an Ti atom dissolved interstitially in amorphous HfSiO$_{4}$ (charge 0, mean over cells) was studied in r2SCAN+rVV10 on r2SCAN geometries (remark: not checked against measurements; a learned potential made the glass; charge or spin leaves the guest in some cells), where its ΔE‡ for 10 Å migration from the lowest-energy site equals 2.09 eV.
Within r2SCAN molecular dynamics, the N recoil in GaN in #186 (wurtzite structure, bonded to 4 Ga, 192-atom cell at 0 K, kicked along [0.19 0.81 -1 0.17], 14° from pointing at a bonded neighbour, on a line that passes 0.5 Å from the Ga atom 1.9 Å ahead, one trajectory after a recoil of 20.6 eV) is found to have a recoil atom displacement after 26.71 fs of 1.52 angstrom, a recoil atom displacement after 39.01 fs of 2.01 angstrom, a recoil atom displacement after 57.66 fs of 2.49 angstrom, a recoil atom displacement after 88.88 fs of 3.16 angstrom, a recoil atom displacement after 130.99 fs of 2.72 angstrom and a recoil atom displacement after 197 fs of 2.38 angstrom.